Simulation summary

* amorphous InGaZnO₄ cooled from the melt at 3 K/ps, O atom (bonded to 1 In, 1 Ga and 2 Zn; 2.96 Å from the defect) at an O vacancy holding one H (charge +1; as H on metal; the missing O was bonded to 2 In, 1 Ga and 1 Zn; nearest metals Ga at 1.6 Å, Zn at 2.0 Å, In at 2.2 Å, In at 2.6 Å and Zn at 3.3 Å): r²SCAN (remark: such values missed their lab check; a learned potential made the glass) C_Q (e²qQ/h) of ¹⁷O 2.03 MHz, EFG tensor asymmetry 0.24